formula; space group; theory; result
yttrium oxycarbonate (Y2O2(CO3)); Cmcm; GW (G0W0@r²SCAN); calculated energy band gap 6.97 eV
V3WFe2; Cmmm; DFT-r2SCAN; "Vzz(W) 5.74 ×10²¹ V/m²; ηQ(W) 0.18"